With PBEsol+DMFT, we obtain for Ga at the Co position (site 1 of 2) in orthorhombic Ta2Ru3Co3 in Pmm2 (1/12 substitution) a largest long-lived d-shell local moment in the paramagnetic state of 0.317 μ_B and a largest instantaneous d-shell magnetic moment of 1.522 μ_B. Calculations on monoclinic La2CoPtO6 in P2_1/c with PBEsol+DMFT yield a largest long-lived d-shell local moment in the paramagnetic state of 2.783 μ_B and a largest instantaneous d-shell magnetic moment of 2.830 μ_B. Calculations on orthorhombic Ni2Rh2Pd in Immm with PBEsol+DMFT yield a largest long-lived d-shell local moment in the paramagnetic state of 0.322 μ_B, a largest instantaneous d-shell magnetic moment of 1.300 μ_B and a QP mass enhancement of 1.726. Calculations on tetragonal CoAg3Zn4 (110) in P4/mmm (8.0 Å thick film) with PBEsol+DMFT yield a largest long-lived d-shell local moment in the paramagnetic state of 1.244 μ_B, a largest instantaneous d-shell magnetic moment of 1.629 μ_B and a QP mass enhancement of 2.989. Calculations on trigonal Sr3ZrFe2O9 in P-3m1 with PBEsol+DMFT yield a largest long-lived d-shell local moment in the paramagnetic state of 3.794 μ_B and a largest instantaneous d-shell magnetic moment of 3.950 μ_B. With PBEsol+DMFT, we obtain for a neutral Si-on-Fe antisite defect in tetragonal ScFe4Si2 in P4_2/mnm (supercell of 28 atoms) a largest long-lived d-shell local moment in the paramagnetic state of 0.853 μ_B and a largest instantaneous d-shell magnetic moment of 1.907 μ_B. With PBEsol+DMFT, we obtain for monoclinic MnCu2O5 in C2/m a largest long-lived d-shell local moment in the paramagnetic state of 0.812 μ_B and a largest instantaneous d-shell magnetic moment of 1.925 μ_B. With PBEsol+DMFT, we obtain for FeRh2Al8 in Immm (remark: not the ground state) a largest long-lived d-shell local moment in the paramagnetic state of 0.845 μ_B, a largest instantaneous d-shell magnetic moment of 1.798 μ_B and a QP mass enhancement of 2.028. With PBEsol+DMFT, we obtain for orthorhombic AgMnTiS4 in Imma a largest long-lived d-shell local moment in the paramagnetic state of 3.401 μ_B and a largest instantaneous d-shell magnetic moment of 3.607 μ_B. Calculations on Zn at the Al position (8-fold site) in tetragonal Rh3CoAl4 in P4/mmm (1/16 substitution) with PBEsol+DMFT yield a largest long-lived d-shell local moment in the paramagnetic state of 0.225 μ_B and a largest instantaneous d-shell magnetic moment of 1.348 μ_B. Calculations on tetragonal NbNi2 (001) in I4/mmm (3.9 Å thick film) with PBEsol+DMFT yield a largest long-lived d-shell local moment in the paramagnetic state of 0.235 μ_B, a largest instantaneous d-shell magnetic moment of 1.794 μ_B and a QP mass enhancement of 1.518. With PBEsol+DMFT, we obtain for a neutral O vacancy defect (2-fold site) in rhombohedral NiBi2PtO6 in R3 (supercell of 30 atoms) a largest long-lived d-shell local moment in the paramagnetic state of 1.856 μ_B and a largest instantaneous d-shell magnetic moment of 1.902 μ_B.